Calculated properties

Ni₆SiGa in P4/mmm, no. 123; DFT-HSE06 (remark: doubtful); volume 11.0 Å³ per atom
Ta3Mg in P4/mmm; PET-OMAD-S (machine-learned potential); lowest optical phonon at the zone centre (negative if imaginary) 108.4 cm⁻¹
BeO₂ in Pa-3, no. 205, (001)-plane biaxial strain: +2%, cell clamped out of plane; B1WC; calculated smallest direct gap 6.156 eV
SrGeF₆ in Fm-3m, no. 225; WC (remark: doubtful); hole mass (harmonic mean over directions) 6.298 m_e
Ni3Zn3Al in R-3m; r2SCAN+rVV10; formation energy -0.27 eV per atom
BaYCuS₃ in Cmcm, no. 63; HISS; volume 23.1 Å³ per atom
BeCu₂SnTe₄ in I-42m, no. 121; DFT-PBEsol; density of states within about 0.4 eV of the Fermi level 0.215 states/eV per atom
RbBiSTe in R3m, no. 160; PET-OMat-S (machine-learned potential); volume 34.5 Å³ per atom